Simulation summary

Q: What does r2SCAN+rVV10 give for SiMeCl3 adsorbed on bare NiSi(010), in the setting Pnma, whose b is the shortest axis (molecular adsorption, coverage 0.89 nm⁻²) (remark: not checked against measurements; the thin slab distorts; the surface is metastable, as it has a lower form; at best metastable, as a reacted form is lower in r2SCAN+rVV10)?
A: The adsorption energy (negative if bound) is -1.38 eV.